Computed values

orthorhombic MgZn₂SSe₂ in Imm2, #44 was studied in MACE-MPA-0 (machine-learned potential), where its volume equals 23.6 Å^3/atom.
SrCuZnAs2 in C2 was studied in GGA-PBEsol, where its volume equals 19.8 Å^3/atom.
CaMg5Se6 in C2/m was studied in GGA-PBEsol, where its volume equals 21.1 Å^3/atom.
tetragonal Ta₃Pt₄ in I4/mmm, #139 was studied in PET-OMAD-S (machine-learned potential), where its volume equals 16.2 Å^3/atom.